DFT results

Li4Fe4GeAs3 [P4mm] by DFT (r2SCAN) → density 4.93 g cm⁻³, energy above the convex hull of competing phases 49 meV per atom, cohesion energy 3.53 eV per atom, D(EF) 0.25 per eV per atom
Ba3RuP3 [P-1] by DFT (r2SCAN) → volume per atom 29.7 Å3/atom
Ni2HfZrS6 [R3m] by r²SCAN+rVV10 → density 4.83 g cm⁻³, energy above the convex hull of competing phases 50 meV per atom, cohesion energy 5.33 eV per atom, D(EF) 0.39 per eV per atom
BeInAlSiN4 [Pc] by hybrid DFT (HSE06) → calculated direct band gap 4.56 eV, density 4.72 g cm⁻³, energy above the convex hull of competing phases 75 meV per atom